{"compound": "GaNi2Ba2", "space_group": "C2/c", "method": "DFT (r2SCAN)", "number of electrons in occupied 5p states per Ba atom": 6.0, "normalized first moment of the occupied Ba 5p projected density of states about E_F [eV]": -13.92, "number of electrons in occupied 3d states per Ni atom": 9.0, "normalized first moment of the occupied Ni 3d projected density of states about E_F [eV]": -1.46, "number of electrons in occupied 4s states per Ga atom": 1.5, "normalized first moment of the occupied Ga 4s projected density of states about E_F [eV]": -6.45}
{"compound": "Y2BaS4", "space_group": "Cmcm", "method": "r2SCAN+rVV10", "energy offset between the first and second valence bands [eV]": 0.00}